compound; space group; theory; result
Mg2HgZnTe4; P3m1; PET-MAD-S 1.6 (machine-learned potential); "Voigt–Reuss–Hill shear modulus 12.00 GPa; Hill-averaged Young's modulus 32.55 GPa; c11 53.94 GPa; c12 30.85 GPa; c13 25.30 GPa; c33 70.73 GPa"
In4P3As; I212121, no. 24; PET-OMAD-S+D3(BJ) (machine-learned potential); "Voigt–Reuss–Hill shear modulus 29.61 GPa; Hill-averaged Young's modulus 77.26 GPa; νH 0.305; Vickers hardness predicted by an empirical model 4.471 GPa"